Computed values

CuHBS3O12 (P-1, triclinic) | r²SCAN+U | net magnetic moment 0.00 μB/atom
NbV2B6 (P6/mmm, hexagonal) | r2SCAN | mean Bader charge (Nb) 1.45 e | mean Bader charge (V) 1.30 e | mean Bader charge (B) -0.67 e
Ti2TaAlC2 (P63/mmc) | r2SCAN | band centre from the Fermi level (filled shells, C 2p) -4.21 eV
Cs2KAt3 (P-3m1, trigonal) | r²SCAN+rVV10 | mean Bader charge (Cs) 0.79 e | mean Bader charge (K) 0.82 e | mean Bader charge (At) -0.80 e
V2MnIr (F-43m, cubic) | r2SCAN | calculated band gap with spin-orbit coupling 0.00 eV
CeRh6Ge4 (P-6m2, hexagonal) | r2SCAN | bulk modulus 189 GPa
Cr2TiO8 (C2/c, monoclinic) | r²SCAN+rVV10 | shear modulus 11.3 GPa | Young's modulus 27.7 GPa | Poisson ratio 0.22 | density 3.08 g/cm³ | hydrostatic bulk modulus 12.1 GPa | universal anisotropy index 4.2
Nb12RhAu3 (Pmmm, orthorhombic) | r2SCAN | volume 17.6 Å³/atom